{"formula": "β-phase Si₃N₄(0001) covered by 6.0 OH and 6.0 NH per nm²", "case": "reaction O-H* + Hf(NMe2)4 → O-Hf(NMe2)3* + HNMe2 (Hf(NMe2)4 = tetrakis(dimethylamido)hafnium), 1.50 nm² slab cell, gas phase at 10 Pa", "xc": "transition-state theory on ωB97M-V//r2SCAN+rVV10", "remark": "r2SCAN+rVV10 missed its lab check on sticking probabilities; a lower path may exist; the slab has a lower form", "log10 of the net rate per site in s⁻¹, ignoring competing reactions (150 °C)": 4.1, "log10 of the net rate per site in s⁻¹, ignoring competing reactions (250 °C)": 4.1, "log10 of the net rate per site in s⁻¹, ignoring competing reactions (350 °C)": 3.7, "log10 of the net rate per site in s⁻¹, ignoring competing reactions (450 °C)": 3.0}
{"formula": "bare Cu(111)", "case": "reaction aniline → C6H6N* + H* (by C-H scission), 0.88 nm² cell, gas at 10 Pa", "xc": "transition-state theory on rev-vdW-DF2//r2SCAN+rVV10", "remark": "this method missed its lab check on sticking probabilities; assumes that the H is carried off; with estimated vibrations", "log10 of the net rate per site in s⁻¹, ignoring competing reactions (150 °C)": -6.8, "log10 of the net rate per site in s⁻¹, ignoring competing reactions (250 °C)": -5.6, "log10 of the net rate per site in s⁻¹, ignoring competing reactions (350 °C)": -4.7, "log10 of the net rate per site in s⁻¹, ignoring competing reactions (450 °C)": -4.0}
{"formula": "methylated amorphous SiO2 (a model of SiOCH), with 2.8 Si-CH3 and 1.4 OH per nm²", "case": "reaction O-H* + Hf(OiPr)4 → O-Hf(OiPr)3* + iPrOH (Hf(OiPr)4 = tetraisopropoxohafnium), 1.45 nm² cell, gas at 10 Pa", "xc": "transition-state theory on r2SCAN+rVV10", "remark": "this method missed its lab check on sticking probabilities; one patch of a glass that a learned potential made; the slab may have a lower form", "log10 of the net rate per site in s⁻¹, ignoring competing reactions (150 °C)": 4.1, "log10 of the net rate per site in s⁻¹, ignoring competing reactions (250 °C)": 4.1, "log10 of the net rate per site in s⁻¹, ignoring competing reactions (350 °C)": 3.9, "log10 of the net rate per site in s⁻¹, ignoring competing reactions (450 °C)": 3.2}
{"formula": "bare Ru(0001)", "case": "reaction RuO4 → RuO3* + O* at a full inhibitor layer of pivalic acid (bound by tBuCOOH → C5H9O2* + ½ H2; 3.8 per nm²), 1.57 nm² cell, gas at 10 Pa", "xc": "transition-state theory on r2SCAN+rVV10", "remark": "not checked against measurements; from a constrained structure, not a true saddle; the inhibitors move aside, over an unknown barrier; with estimated vibrations", "log10 of the net rate per site in s⁻¹, ignoring competing reactions (150 °C)": 4.3, "log10 of the net rate per site in s⁻¹, ignoring competing reactions (250 °C)": 4.3, "log10 of the net rate per site in s⁻¹, ignoring competing reactions (350 °C)": 4.2}
{"formula": "amorphous Ta2O5 with 4.7 OH per nm²", "case": "reaction [C5H7O2]* + HfCl4 → Cl* + [C5H7O2]HfCl3* at a full inhibitor layer of acetylacetone (enol) (bound by Hacac + OH* → C5H7O2* + H2O; 3.1 per nm²), 1.27 nm² cell, gas at 10 Pa", "xc": "transition-state theory on optB88-vdW//r2SCAN+rVV10", "remark": "not checked against measurements; from a constrained structure, not a true saddle; in the adsorbed product the ligand only bridges to the surface; one patch of a glass that a learned potential made; the product can fall back, so it assumes a further step that takes 1 s; the slab has a lower form; the top may be a constrained point on the way into the layer; with estimated vibrations", "log10 of the net rate per site in s⁻¹, ignoring competing reactions (150 °C)": -7.0, "log10 of the net rate per site in s⁻¹, ignoring competing reactions (250 °C)": -5.7, "log10 of the net rate per site in s⁻¹, ignoring competing reactions (350 °C)": -4.9}
{"formula": "clean TiN(100) surface", "case": "reaction [C4H10O3P]* + Ru(PhEt)(Et-chd) → [C4H10O3P]Ru(PhEt)* + Et-chd (Ru(PhEt)(Et-chd) = (1-ethyl-1,4-cyclohexadiene)(ethylbenzene)ruthenium) at a full inhibitor layer of butylphosphonic acid (bound by BuPO3H2 → PC4H10O3* + ½ H2; 5.6 per nm²), 1.78 nm² slab cell, gas phase at 10 Pa", "xc": "transition-state theory on rev-vdW-DF2//r2SCAN+rVV10", "remark": "not checked against measurements; from a constrained structure, not a true saddle; its electronic state is in doubt; the final products' energy is unknown; with estimated vibrations", "log10 of the net rate per site in s⁻¹, ignoring competing reactions (150 °C)": -105.8, "log10 of the net rate per site in s⁻¹, ignoring competing reactions (250 °C)": -85.8, "log10 of the net rate per site in s⁻¹, ignoring competing reactions (350 °C)": -72.2}
{"formula": "Cu2O(100) with 5.6 bridging OH per nm² (a model of copper's native oxide)", "case": "reaction Mo(NtBu)2(NMe2)2 → Mo(NtBu)2(NMe2)* + NMe2* (with further changes of bonds; Mo(NtBu)2(NMe2)2 = bis(tert-butylimido)bis(dimethylamido)molybdenum), 1.43 nm² cell, gas at 10 Pa", "xc": "transition-state theory on HSE06-D3(BJ)//r2SCAN+rVV10", "remark": "r2SCAN+rVV10 missed its lab check on sticking probabilities; a lower path may exist; other bonds change too; the product can fall back, so it assumes a further step that takes 1 s; with estimated vibrations", "log10 of the net rate per site in s⁻¹, ignoring competing reactions (150 °C)": -1.5, "log10 of the net rate per site in s⁻¹, ignoring competing reactions (250 °C)": -2.3, "log10 of the net rate per site in s⁻¹, ignoring competing reactions (350 °C)": -4.0, "log10 of the net rate per site in s⁻¹, ignoring competing reactions (450 °C)": -6.1}
{"formula": "Mo(110) (clean surface)", "case": "reaction AlMe2(OiPr) → AlMe(OiPr)* + Me* (AlMe2(OiPr) = isopropoxodimethylaluminium), 1.12 nm² slab cell, gas phase at 10 Pa", "xc": "transition-state theory on rev-vdW-DF2//r2SCAN+rVV10", "remark": "this method missed its lab check on sticking probabilities; a higher saddle may lie on the way", "log10 of the net rate per site in s⁻¹, ignoring competing reactions (150 °C)": 4.4, "log10 of the net rate per site in s⁻¹, ignoring competing reactions (250 °C)": 4.3, "log10 of the net rate per site in s⁻¹, ignoring competing reactions (350 °C)": 4.1, "log10 of the net rate per site in s⁻¹, ignoring competing reactions (450 °C)": 3.7}
{"formula": "W(110) (clean surface)", "case": "reaction Mo(CO)6 → Mo(CO)5* + CO* at a full inhibitor layer of 1-hexyne (bound by BuCCH → C6H9* + ½ H2; 5.4 per nm²), 1.48 nm² slab cell, gas phase at 10 Pa", "xc": "transition-state theory on optB88-vdW//r2SCAN+rVV10", "remark": "not checked against measurements; from a constrained structure, not a true saddle; the final products' energy is unknown; with estimated vibrations", "log10 of the net rate per site in s⁻¹, ignoring competing reactions (150 °C)": -54.9, "log10 of the net rate per site in s⁻¹, ignoring competing reactions (250 °C)": -44.9, "log10 of the net rate per site in s⁻¹, ignoring competing reactions (350 °C)": -38.1}
{"formula": "OH-terminated a-WO₃ (4.1 OH/nm²) as a model for tungsten native oxide", "case": "reaction C4H9S* → C4H8 + S* + H* at a full inhibitor layer of butanethiol (bound by BuSH + OH* → C4H9S* + H2O; 4.1 per nm²), surface cell area 1.46 nm²", "xc": "transition-state theory on ωB97M-V//r2SCAN+rVV10", "remark": "r2SCAN+rVV10 missed its lab check on layers' densities and losses; one patch of a glass that a learned potential made; the loss may only thin the layer", "log10 of the net rate per site in s⁻¹, ignoring competing reactions (150 °C)": -12.2, "log10 of the net rate per site in s⁻¹, ignoring competing reactions (250 °C)": -7.4, "log10 of the net rate per site in s⁻¹, ignoring competing reactions (350 °C)": -4.2, "log10 of the net rate per site in s⁻¹, ignoring competing reactions (450 °C)": -1.8}
{"formula": "hydroxylated m-ZrO₂(1̄11) surface (4.5 bridging OH/nm²)", "case": "reaction O-H* + Hf(NMe2)4 → O-Hf(NMe2)3* + HNMe2 (Hf(NMe2)4 = tetrakis(dimethylamido)hafnium) at a full inhibitor layer of butanethiol (bound by BuSH + OH* → C4H9S* + H2O; 3.0 per nm²), 1.33 nm² slab cell, gas phase at 10 Pa", "xc": "transition-state theory on optB88-vdW//r2SCAN+rVV10", "remark": "not checked against measurements; with estimated vibrations", "log10 of the net rate per site in s⁻¹, ignoring competing reactions (150 °C)": -11.7, "log10 of the net rate per site in s⁻¹, ignoring competing reactions (250 °C)": -11.0, "log10 of the net rate per site in s⁻¹, ignoring competing reactions (350 °C)": -10.5}
{"formula": "unpassivated, adsorbate-free p(2x2) Si₀.₅Ge₀.₅(100) with buckled surface dimers", "case": "reaction SiH2Cl2 → SiH2Cl* + Cl*, 1.22 nm² slab cell, gas phase at 10 Pa", "xc": "transition-state theory on rev-vdW-DF2//r2SCAN+rVV10", "remark": "this method missed its lab check on sticking probabilities; a by-product's leaving isn't counted; a lower path may exist; a lower, reacted state exists; one random arrangement of the alloy; the product can fall back, so it assumes a further step that takes 1 s", "log10 of the net rate per site in s⁻¹, ignoring competing reactions (150 °C)": 1.7, "log10 of the net rate per site in s⁻¹, ignoring competing reactions (250 °C)": 1.3, "log10 of the net rate per site in s⁻¹, ignoring competing reactions (350 °C)": 0.4, "log10 of the net rate per site in s⁻¹, ignoring competing reactions (450 °C)": -1.2}